Ru2 Sc4 Sn1 Zn1 [#166] by r²SCAN => 3d-projected electron count per Sc site in the occupied bands 1.9, normalized first moment of the occupied Sc 3d projected density of states about EF -2.01 eV, 4d-projected electron count per Ru site in the occupied bands 7.6, normalized first moment of the occupied Ru 4d projected density of states about EF -2.07 eV, 3d-projected electron count per Zn site in the occupied bands 9.9, normalized first moment of the occupied Zn 3d projected density of states about EF -7.47 eV
CaPaMo2O8 [I-4] by r2SCAN+U => 2p-projected electron count per O site in the occupied bands 4.8, O 2p-band center vs. VBM (occupied states) -4.28 eV
KCu4(AsO4)3 [C2/c] by r2SCAN+U => 4p-projected electron count per As site in the occupied bands 1.2, As 4p-band center vs. VBM (occupied states) -4.87 eV, 2p-projected electron count per O site in the occupied bands 5.1, O 2p-band center vs. VBM (occupied states) -2.72 eV
Ni2 Sb2 Y1 [#129] by r²SCAN => 5p-projected electron count per Sb site in the occupied bands 3.6, normalized first moment of the occupied Sb 5p projected density of states about EF -4.18 eV
As2 Cs1 Cu3 Na2 [#166] by r²SCAN => 5p-projected electron count per Cs site in the occupied bands 6.0, Cs 5p-band center vs. VBM (occupied states) -9.54 eV, 3d-projected electron count per Cu site in the occupied bands 9.8, Cu 3d-band center vs. VBM (occupied states) -2.62 eV, 4s-projected electron count per As site in the occupied bands 1.7, As 4s-band center vs. VBM (occupied states) -10.60 eV
Ba2 I1 O4 P1 [#14] by r²SCAN => 5p-projected electron count per Ba site in the occupied bands 5.9, Ba 5p-band center vs. VBM (occupied states) -10.56 eV, 3p-projected electron count per P site in the occupied bands 1.0, P 3p-band center vs. VBM (occupied states) -4.63 eV, 2p-projected electron count per O site in the occupied bands 5.2, O 2p-band center vs. VBM (occupied states) -2.35 eV
K2Ge4O7 [P-3m1] by r²SCAN => 3p-projected electron count per K site in the occupied bands 6.0, K 3p-band center vs. VBM (occupied states) -12.46 eV, 4s-projected electron count per Ge site in the occupied bands 1.0, Ge 4s-band center vs. VBM (occupied states) -5.60 eV, 4p-projected electron count per Ge site in the occupied bands 1.2, Ge 4p-band center vs. VBM (occupied states) -3.86 eV
Al6 Au1 Ga1 La2 [#99] by r²SCAN => 5d-projected electron count per La site in the occupied bands 2.2, normalized first moment of the occupied La 5d projected density of states about EF -2.54 eV, 4f-projected electron count per La site in the occupied bands 0.2, normalized first moment of the occupied La 4f projected density of states about EF -1.66 eV, 5d-projected electron count per Au site in the occupied bands 9.5, normalized first moment of the occupied Au 5d projected density of states about EF -5.92 eV
Al8 Ga2 V1 [#12] by r²SCAN => 3p-projected electron count per Al site in the occupied bands 2.1, normalized first moment of the occupied Al 3p projected density of states about EF -4.37 eV
Au4 Mg1 Sc3 [#166] by r²SCAN => 3d-projected electron count per Sc site in the occupied bands 1.9, normalized first moment of the occupied Sc 3d projected density of states about EF -2.52 eV, 5d-projected electron count per Au site in the occupied bands 9.6, normalized first moment of the occupied Au 5d projected density of states about EF -5.19 eV
Al2 Ge2 O7 [#12] by r²SCAN => 2p-projected electron count per O site in the occupied bands 5.1, O 2p-band center vs. VBM (occupied states) -2.56 eV
Cs3SbS4 [Pnma] by r2SCAN+rVV10 => 5p-projected electron count per Cs site in the occupied bands 6.0, Cs 5p-band center vs. VBM (occupied states) -7.29 eV, 5s-projected electron count per Sb site in the occupied bands 1.3, Sb 5s-band center vs. VBM (occupied states) -10.08 eV, 5p-projected electron count per Sb site in the occupied bands 2.5, 3p-projected electron count per S site in the occupied bands 4.9
Au1 Ga1 O1 Y4 [#63] by r²SCAN => 4p-projected electron count per Ga site in the occupied bands 2.7, normalized first moment of the occupied Ga 4p projected density of states about EF -1.59 eV, 2p-projected electron count per O site in the occupied bands 4.9, normalized first moment of the occupied O 2p projected density of states about EF -6.07 eV
Mo4 Ta5 Zn1 [#123] by r²SCAN => 5d-projected electron count per Ta site in the occupied bands 4.0, normalized first moment of the occupied Ta 5d projected density of states about EF -2.10 eV, 4d-projected electron count per Mo site in the occupied bands 5.3, normalized first moment of the occupied Mo 4d projected density of states about EF -2.03 eV, 3d-projected electron count per Zn site in the occupied bands 9.9, normalized first moment of the occupied Zn 3d projected density of states about EF -7.29 eV
Cu2 Ge1 Hg1 S2 Se2 [#42] by r²SCAN => 4p-projected electron count per Ge site in the occupied bands 2.2, 4p-projected electron count per Se site in the occupied bands 4.7, Se 4p-band center vs. VBM (occupied states) -3.62 eV, 3p-projected electron count per S site in the occupied bands 4.8, S 3p-band center vs. VBM (occupied states) -4.12 eV
Ru5 Ti6 W1 [#71] by r²SCAN => 3d-projected electron count per Ti site in the occupied bands 2.8, normalized first moment of the occupied Ti 3d projected density of states about EF -2.14 eV, 5d-projected electron count per W site in the occupied bands 5.2, normalized first moment of the occupied W 5d projected density of states about EF -1.73 eV, 4d-projected electron count per Ru site in the occupied bands 7.4, normalized first moment of the occupied Ru 4d projected density of states about EF -2.60 eV
C2 In1 Nb4 Sb1 [#187] by r²SCAN => 4d-projected electron count per Nb site in the occupied bands 4.2, normalized first moment of the occupied Nb 4d projected density of states about EF -3.25 eV, 5s-projected electron count per In site in the occupied bands 1.1, normalized first moment of the occupied In 5s projected density of states about EF -5.89 eV, 5p-projected electron count per In site in the occupied bands 2.1, normalized first moment of the occupied In 5p projected density of states about EF -3.06 eV
Ce2 Li3 Np1 S6 [#12] by r²SCAN => 3p-projected electron count per S site in the occupied bands 4.8, S 3p-band center vs. VBM (occupied states) -3.36 eV
C2H8ClNS [#14] by r2SCAN+rVV10 => 2p-projected electron count per C site in the occupied bands 2.9, C 2p-band center vs. VBM (occupied states) -5.16 eV, 1s-projected electron count per H site in the occupied bands 0.6, H 1s-band center vs. VBM (occupied states) -5.85 eV, 2p-projected electron count per N site in the occupied bands 3.8, N 2p-band center vs. VBM (occupied states) -7.56 eV
C4H16I4N2O2Sn [P21/c] by r2SCAN+rVV10 => 5p-projected electron count per I site in the occupied bands 5.5, I 5p-band center vs. VBM (occupied states) -2.19 eV
Sn4AsSe7 [Cm] by r2SCAN+rVV10 => 5s-projected electron count per Sn site in the occupied bands 1.6, normalized first moment of the occupied Sn 5s projected density of states about EF -6.62 eV, 5p-projected electron count per Sn site in the occupied bands 1.9, 4s-projected electron count per As site in the occupied bands 1.9, normalized first moment of the occupied As 4s projected density of states about EF -10.80 eV, 4p-projected electron count per As site in the occupied bands 2.8
C24H24O2S6 [#2] by r2SCAN+rVV10 => 2p-projected electron count per C site in the occupied bands 2.7, C 2p-band center vs. VBM (occupied states) -6.00 eV, 1s-projected electron count per H site in the occupied bands 0.7, H 1s-band center vs. VBM (occupied states) -6.34 eV, 2p-projected electron count per O site in the occupied bands 4.6, O 2p-band center vs. VBM (occupied states) -4.95 eV
B2 Fe5 Ga1 Ti2 [#127] by r²SCAN => 4p-projected electron count per Ga site in the occupied bands 2.6, normalized first moment of the occupied Ga 4p projected density of states about EF -3.83 eV, 2p-projected electron count per B site in the occupied bands 2.7, normalized first moment of the occupied B 2p projected density of states about EF -4.30 eV
Pb2AsI [R-3m] by r2SCAN+rVV10 => 6s-projected electron count per Pb site in the occupied bands 1.9, normalized first moment of the occupied Pb 6s projected density of states about EF -8.28 eV, 6p-projected electron count per Pb site in the occupied bands 1.7, 4s-projected electron count per As site in the occupied bands 1.6, normalized first moment of the occupied As 4s projected density of states about EF -10.80 eV, 4p-projected electron count per As site in the occupied bands 3.8
Cs2RbAuF6 [Fm-3m] by r²SCAN => 2p-projected electron count per F site in the occupied bands 5.7, F 2p-band center vs. VBM (occupied states) -3.08 eV
Ga2 Pd1 Sr2 Zn1 [#72] by r²SCAN => 4p-projected electron count per Ga site in the occupied bands 3.0, normalized first moment of the occupied Ga 4p projected density of states about EF -1.85 eV
O18 P4 V2 Zn3 [#42] by r²SCAN => 2p-projected electron count per O site in the occupied bands 5.0, O 2p-band center vs. VBM (occupied states) -2.99 eV
La3Zn9Al2 [Immm] by r²SCAN => 5d-projected electron count per La site in the occupied bands 3.0, normalized first moment of the occupied La 5d projected density of states about EF -2.13 eV, 4f-projected electron count per La site in the occupied bands 0.2, normalized first moment of the occupied La 4f projected density of states about EF -1.45 eV, 3d-projected electron count per Zn site in the occupied bands 9.9, normalized first moment of the occupied Zn 3d projected density of states about EF -7.45 eV
Ag1 O12 P3 Sn2 [#148] by r²SCAN => 3p-projected electron count per P site in the occupied bands 1.0, P 3p-band center vs. VBM (occupied states) -5.99 eV, 2p-projected electron count per O site in the occupied bands 5.1, O 2p-band center vs. VBM (occupied states) -3.70 eV
Hg1 O8 Th1 V2 [#119] by r²SCAN => 3d-projected electron count per V site in the occupied bands 2.9, V 3d-band center vs. VBM (occupied states) -2.79 eV, 2p-projected electron count per O site in the occupied bands 4.8, O 2p-band center vs. VBM (occupied states) -1.80 eV
Cu2 Ir1 O5 [#15] by r²SCAN => 3d-projected electron count per Cu site in the occupied bands 9.1, normalized first moment of the occupied Cu 3d projected density of states about EF -3.00 eV, 5d-projected electron count per Ir site in the occupied bands 6.4, normalized first moment of the occupied Ir 5d projected density of states about EF -4.35 eV, 2p-projected electron count per O site in the occupied bands 4.9, normalized first moment of the occupied O 2p projected density of states about EF -4.33 eV
Al1 Ir1 O6 Y1 [#163] by r²SCAN => 2p-projected electron count per O site in the occupied bands 4.9, O 2p-band center vs. VBM (occupied states) -3.21 eV